r2SCAN+U gives monoclinic MnPtAsO6 (C2/c) (remark: may be too low, without LO-TO splitting) a phonon cutoff frequency of 690 1/cm. r²SCAN gives Ir2S3 (R-3c) (at 600 K) an intragranular κ_lat along the a axis (grain size 100 nm) of 8.6 W m-1 K-1, a lattice thermal conductivity κL of an individual 100 nm crystallite along the b axis of 8.6 W m-1 K-1 and a κL ∥ c (within one 100 nm grain) of 8.3 W m-1 K-1. r2SCAN+rVV10 gives rhombohedral CdSnAsP (R3m) (T/K = 300) (remark: metallic, and in good metals electrons carry most of the heat; the lattice part leaves out scattering by electrons, so may be too high) a κ_lat of 9.9 W m-1 K-1, an isotopically pure κph of 10 W m-1 K-1, a lattice thermal conductivity at a grain size of 100 nm of 4.4 W m-1 K-1, a thermal diffusivity of the lattice of 6.9 mm²/s, a heat capacity at constant volume (Cv) of 1.44 MJ/(m³ K) and a Cv-weighted anharmonic phonon linewidth as % of frequency of 1.1. GGA-PBEsol predicts that weberite-type Gd3NbO7 (Cmcm) (remark: has imaginary modes; without LO-TO splitting) has a highest-frequency Γ mode without LO–TO splitting of 821 1/cm.